Task: estimate the r2SCAN result for an O vacancy with added H near the interface of SiO2 on the (001) surface of Si (model 3) (in the silicon, 0.3 Å away from interface 1) (remark: one site in one model; a metastable level in HSE06; the same calculation in HSE06 missed its lab check).
Answer: Fermi energy relative to the Si VBM at which charge states +1 and 0 are equally stable 0.56 eV and Fermi energy relative to the Si VBM at which charge states 0 and -1 are equally stable 0.51 eV

Task: estimate the HISS result for an O vacancy near the interface of HfO2/SiO2 on Si(001) (model 2) (4.6 Å inside the amorphous HfO2 layer from interface 3 (second SiO2/HfO2 boundary), 3 Hf neighbours bonded) (remark: one site in one model; one charge is only metastable; not converged with the cell's size; the same calculation in HSE06 missed its lab check).
Answer: Fermi energy relative to the Si VBM at which charge states +1 and 0 are equally stable 1.55 eV